Calculated properties

We ran r2SCAN+rVV10 on fcc Pt(100)/cubic BaSnO3(100) and found that its minimum interfacial distance is 2.10 Å and its dipole potential step across the interface is 0.930 eV.
We ran r2SCAN+rVV10 on monoclinic TaSb2(001)/cubic CdS(110) and found that its minimum interfacial distance is 2.41 Å and its dipole potential step across the interface is -0.729 eV.
We ran r2SCAN+rVV10 on Fm-3m Pt(100) on Fm-3m NaBr(100) and found that its minimum interfacial distance is 2.68 Å and its dipole potential step across the interface is 2.13 eV.
We ran r2SCAN+rVV10 on Imm2 Cu2GeTe3(010) on Pnma P2O5(100) and found that its minimum interfacial distance is 2.99 Å and its dipole potential step across the interface is -0.0275 eV.
We ran r2SCAN+rVV10 on Fm-3m Al(111) on Fm-3m CdO(100) and found that its minimum interfacial distance is 1.85 Å and its dipole potential step across the interface is 0.742 eV.
We ran r2SCAN+rVV10 on cubic LaH2(111)/rock-salt MgO(100) and found that its minimum interfacial distance is 2.11 Å and its dipole potential step across the interface is 0.539 eV.
We ran r2SCAN+rVV10 on P4/mmm FeNi(100) on Pnma MoO3(100) and found that its minimum interfacial distance is 1.89 Å and its dipole potential step across the interface is -2.60 eV.
We ran r2SCAN+rVV10 on rutile RuO2(100)/cubic BaF2(111), coincidence cell 3 and found that its minimum interfacial distance is 2.02 Å and its dipole potential step across the interface is 2.00 eV.
When orthorhombic Co2Si(101)/tetragonal SnO2(110) is calculated with r2SCAN+rVV10, the minimum interfacial distance is 1.81 Å and the dipole potential step across the interface is -1.20 eV.
We ran r2SCAN+rVV10 on Pm-3m FeCo(110) on Fm-3m NaBr(100) and found that its minimum interfacial distance is 2.84 Å and its dipole potential step across the interface is 1.58 eV.
When cubic NaF(100)/cubic C(111), coincidence cell 2 is calculated with r2SCAN+rVV10, the minimum interfacial distance is 2.79 Å.
We ran r2SCAN+rVV10 on Fm-3m Pt(100) on I-4 ZnAl2Te4(100) and found that its minimum interfacial distance is 2.41 Å and its dipole potential step across the interface is 0.353 eV.